harmonic transition-state theory on rev-vdW-DF2 predicts that *H2O + *O → 2 *OH over NiSi(111) (Ni/Si-terminated) (remark: this method missed its lab check on barriers) has a log10 of the backward rate constant in site⁻¹ s⁻¹ at 300 °C and unit coverages of 4.2.
harmonic transition-state theory on rev-vdW-DF2 predicts that AlH2Br(ads) → AlH2(ads) + Br(ads) on Al-terminated γ-TiAl(110) (remark: this method missed its lab check on barriers) has a log10 of the backward rate constant in site⁻¹ s⁻¹ at 300 °C and unit coverages of 11.6 and a log10 of the reactive sticking coefficient at 300 °C of 0.0.
harmonic transition-state theory on RPBE//rev-vdW-DF2 predicts that the surface reaction CHNH(a) → CH(a) + NH(a) over Si-terminated PtSi(011) (axes b < a < c) (remark: the surface itself rearranges) has a log10 of the backward rate constant in site⁻¹ s⁻¹ at 300 °C and unit coverages of 1.6.
harmonic transition-state theory on r2SCAN+rVV10//rev-vdW-DF2 predicts that the cleavage of HCl* to Cl* + H* on Rh(111) with a preadsorbed N adlayer of areal density 6.0 nm⁻² (lateral cell area: 1.01 nm²) (remark: the same calculation in rev-vdW-DF2 missed its lab check on clean surfaces' barriers; the layer rearranges into a lower form than its reference; the layer has a lower arrangement that the search missed; the slab's lower magnetic state isn't used) has a log10 of the backward rate constant in site⁻¹ s⁻¹ at 300 °C and unit coverages of 6.7.
harmonic transition-state theory on rev-vdW-DF2 predicts that AlClI2* → AlClI* + I* on Al/Co-terminated CoAl(110) (remark: this method missed its lab check on barriers; a bond is so stretched that an adsorbate may be little more than its pieces) has a log10 of the backward rate constant in site⁻¹ s⁻¹ at 300 °C and unit coverages of 6.9.
harmonic transition-state theory on rev-vdW-DF2 gives the reaction RhCl(PF3)2* + AlCl2* → Rh(PF3)2* + AlCl3* on Al/Rh-terminated RhAl(110) (remark: this method missed its lab check on barriers) a log10 of the backward rate constant in site⁻¹ s⁻¹ at 300 °C and unit coverages of 7.4.
harmonic transition-state theory on r2SCAN+rVV10//rev-vdW-DF2 predicts that the reaction NH3* + Cl* → NH2* + HCl* on Al/Ir-terminated IrAl(110) (remark: the same calculation in rev-vdW-DF2 missed its lab check on barriers) has a log10 of the backward rate constant in site⁻¹ s⁻¹ at 300 °C and unit coverages of 10.7.
harmonic transition-state theory on RPBE//rev-vdW-DF2 gives C–C bond scission (C2* → 2 C*) on the Al–Sc-terminated (111) surface of Al3Sc (remark: an adsorbed atom has sunk below the surface) a log10 of the backward rate constant in site⁻¹ s⁻¹ at 300 °C and unit coverages of -1.3.
harmonic transition-state theory on optB88-vdW//rev-vdW-DF2 gives the reaction AlClI3* → AlI3* + Cl* on Al/Ni-terminated NiAl(110) (remark: the same calculation in rev-vdW-DF2 missed its lab check on barriers; no saddle was found on the path) a log10 of the backward rate constant in site⁻¹ s⁻¹ at 300 °C and unit coverages of 10.1.
harmonic transition-state theory on RPBE//rev-vdW-DF2 gives the transfer of one H atom from adsorbed C6H6 to the Co(0001) surface to leave adsorbed cyclo[CCHCHCHCHCH] a log10 of the backward rate constant in site⁻¹ s⁻¹ at 300 °C and unit coverages of 9.4 and a log10 of the reactive sticking coefficient at 300 °C of -13.5.
harmonic transition-state theory on RPBE//rev-vdW-DF2 gives SiH4(ads) → SiH3(ads) + H(ads) on Mo(110) at an O precoverage of 10.7 nm⁻² (lateral cell area: 1.12 nm²) (remark: the layer rearranges into a lower form than its reference; the layer rearranges into a higher form than its reference, and a lower one may exist; an adsorbed state may be short-lived; the layer has a lower arrangement that the search missed) a log10 of the backward rate constant in site⁻¹ s⁻¹ at 300 °C and unit coverages of -0.1.
harmonic transition-state theory on RPBE//rev-vdW-DF2 predicts that breakup of surface-bound P2 into 2 adsorbed P on NbSi2(10-12) terminated by Si has a log10 of the backward rate constant in site⁻¹ s⁻¹ at 300 °C and unit coverages of 4.3.
harmonic transition-state theory on RPBE//rev-vdW-DF2 gives cyclo[C(CH3)CH2CH2CH2CH]* dissociation to cyclo[C(CH3)CH2CH2CHCH]* + H* over the Sc/Si-terminated (010) surface of ScSi (indexed with c < a < b) (remark: the program warned about an electronic state) a log10 of the backward rate constant in site⁻¹ s⁻¹ at 300 °C and unit coverages of 3.4 and a log10 of the reactive sticking coefficient at 300 °C of -12.6.
harmonic transition-state theory on r2SCAN+rVV10//rev-vdW-DF2 predicts that the reaction O2* → 2 O* on Si-terminated TaSi2(10-12) (remark: the same calculation in rev-vdW-DF2 missed its lab check on barriers; the surface itself rearranges; it probably has a faster way to split; no saddle, as the path falls straight to the products; a reactant or product has no intact minimum) has a log10 of the backward rate constant in site⁻¹ s⁻¹ at 300 °C and unit coverages of -32.5.
harmonic transition-state theory on RPBE//rev-vdW-DF2 gives Mo(OH)Cl4* → MoOCl4* + H* on the Si-terminated tetragonal MoSi2(112) surface (remark: the surface itself rearranges) a log10 of the backward rate constant in site⁻¹ s⁻¹ at 300 °C and unit coverages of 2.0.
harmonic transition-state theory on rev-vdW-DF2 predicts that the reaction SiH3SiH2SiH2* → SiH3SiH2* + SiH2* on Si-terminated MnP-type RhSi(011) (axes b < a < c) (remark: this method missed its lab check on barriers; an adsorbate has partly split; the saddle has no imaginary mode on a rigid slab) has a log10 of the backward rate constant in site⁻¹ s⁻¹ at 300 °C and unit coverages of 2.8.
harmonic transition-state theory on rev-vdW-DF2 gives CNH* → NH* + C* on Co/Si-terminated CoSi(100) (remark: this method missed its lab check on barriers; the surface itself rearranges) a log10 of the backward rate constant in site⁻¹ s⁻¹ at 300 °C and unit coverages of 3.7.
harmonic transition-state theory on optB88-vdW//rev-vdW-DF2 gives breakdown of W(C2H4)F5 already adsorbed on tungsten (110) into WF5* and C2H4* (remark: the same calculation in rev-vdW-DF2 missed its lab check on barriers; the saddle is mainly another motion than the bond's breaking) a log10 of the backward rate constant in site⁻¹ s⁻¹ at 300 °C and unit coverages of 0.5.
harmonic transition-state theory on optB88-vdW//rev-vdW-DF2 gives SiBr3CH3(ads) → SiBr2CH3(ads) + Br(ads) on Si-terminated Mo3Si(110) (remark: the same calculation in rev-vdW-DF2 missed its lab check on barriers; DFT didn't follow the whole path) a log10 of the backward rate constant in site⁻¹ s⁻¹ at 300 °C and unit coverages of -0.8 and a log10 of the reactive sticking coefficient at 300 °C of -0.5.
harmonic transition-state theory on RPBE//rev-vdW-DF2 gives Al(CH3)2ClI(ads) → Al(CH3)2Cl(ads) + I(ads) on Al-terminated Al3Ti(110) (remark: an adsorbate has partly split) a log10 of the backward rate constant in site⁻¹ s⁻¹ at 300 °C and unit coverages of 8.8.
harmonic transition-state theory on RPBE//rev-vdW-DF2 predicts that the reaction Al(CH3CH(CH2)CH3)3Cl* + Cu* → Al(CH3CH(CH2)CH3)2Cl* + Cu(CH3CH(CH2)CH3)* on Al-terminated θ-CuAl2(001) (remark: the saddle is only one stage's, and another may be higher; DFT didn't follow the whole path; the saddle is mainly another motion than the bond's breaking) has a log10 of the backward rate constant in site⁻¹ s⁻¹ at 300 °C and unit coverages of 4.7.
harmonic transition-state theory on rev-vdW-DF2 predicts that the reaction N2* → 2 N* on Ru(0001) precovered with 9.8 NH per nm² (1.02 nm² cell) (remark: this method missed its lab check on clean surfaces' barriers; the barrier may be too high, as the path starts above the reactants' lowest state; the layer rearranges into a higher form than its reference, and a lower one may exist) has a log10 of the backward rate constant in site⁻¹ s⁻¹ at 300 °C and unit coverages of -4.6 and a log10 of the reactive sticking probability at 300 °C, assuming no blocking by the layer of -21.2.
harmonic transition-state theory on RPBE//rev-vdW-DF2 gives the reaction NH3* + Cl* → NH2* + HCl* on Si-terminated NiSi2(111) a log10 of the backward rate constant in site⁻¹ s⁻¹ at 300 °C and unit coverages of 13.0.
harmonic transition-state theory on RPBE//rev-vdW-DF2 gives the reaction Al(CH3CH(CH2)CH3)* + H* → Al* + CH3CH(CH3)CH3* on Al-terminated Al3Ta(110) a log10 of the backward rate constant in site⁻¹ s⁻¹ at 300 °C and unit coverages of -5.8.
harmonic transition-state theory on rev-vdW-DF2 gives HfCl2* → HfCl* + Cl* on Hf/N-terminated HfN(100) (remark: this method missed its lab check on barriers; the program warned about an electronic state) a log10 of the backward rate constant in site⁻¹ s⁻¹ at 300 °C and unit coverages of 9.6.
harmonic transition-state theory on r2SCAN+rVV10//rev-vdW-DF2 predicts that the dissociation of adsorbed CH3 into adsorbed CH2 and H on Ir(111) with 7.8 preadsorbed CH3 per nm² (lateral cell area: 1.03 nm²) (remark: the same calculation in rev-vdW-DF2 missed its lab check on clean surfaces' barriers; the layer rearranges into a higher form than its reference, and a lower one may exist; an adsorbed state may be short-lived) has a log10 of the backward rate constant in site⁻¹ s⁻¹ at 300 °C and unit coverages of 10.1.
harmonic transition-state theory on RPBE//rev-vdW-DF2 gives CH3C(CH2)OH* dissociation to CH2C(CH2)OH* + H* at the (111) surface of copper a log10 of the backward rate constant in site⁻¹ s⁻¹ at 300 °C and unit coverages of 7.5 and a log10 of the reactive sticking coefficient at 300 °C of -17.4.
harmonic transition-state theory on optB88-vdW//rev-vdW-DF2 predicts that CH2OH(a) → CH2(a) + OH(a) at the Si-terminated WSi2(112) surface, tetragonal polymorph (remark: the same calculation in rev-vdW-DF2 missed its lab check on barriers; the surface itself rearranges) has a log10 of the backward rate constant in site⁻¹ s⁻¹ at 300 °C and unit coverages of -7.9.
harmonic transition-state theory on r2SCAN+rVV10//rev-vdW-DF2 predicts that the reaction N2H4* + I* → NH2NH* + HI* on the N/Ti-terminated TiN(100) surface (remark: the same calculation in rev-vdW-DF2 missed its lab check on barriers) has a log10 of the backward rate constant in site⁻¹ s⁻¹ at 300 °C and unit coverages of 13.0.
harmonic transition-state theory on rev-vdW-DF2 predicts that the reaction of surface-bound Si2H6 with one iodine adatom to yield SiH3SiH2 and HI, both adsorbed, on the Si-terminated (210) face of TiSi (b axis shortest, a axis longest) (remark: this method missed its lab check on barriers; the barrier may be far too high, as the path may not begin at the reactant's lowest pose; only an estimate, as no saddle converged) has a log10 of the backward rate constant in site⁻¹ s⁻¹ at 300 °C and unit coverages of 4.4.
harmonic transition-state theory on r2SCAN+rVV10//rev-vdW-DF2 gives the reaction Ti(cyclo[CCHCHCHCH])Cl3* → TiCl3* + cyclo[CCHCHCHCH]* on Si-terminated C54-TiSi2(111) (remark: the same calculation in rev-vdW-DF2 missed its lab check on barriers; the surface itself rearranges) a log10 of the backward rate constant in site⁻¹ s⁻¹ at 300 °C and unit coverages of 6.3.
harmonic transition-state theory on r2SCAN+rVV10//rev-vdW-DF2 gives the dissociation of Mo(NH2)(HF)F4* into Mo(NH2)F4* and HF* on Mo/N-terminated β-Mo2N(001) (remark: the same calculation in rev-vdW-DF2 missed its lab check on barriers; may include the slab's own magnetism; the program warned about an electronic state; no saddle, as the path falls straight to the products; a reactant or product has no intact minimum; further bonds break past the saddle) a log10 of the backward rate constant in site⁻¹ s⁻¹ at 300 °C and unit coverages of -8.7.